{"formula": "Mo2Ga3La3O12", "sg": "No. 1", "xc": "r2SCAN", "shear modulus [GPa]": 49, "Young's modulus [GPa]": 127}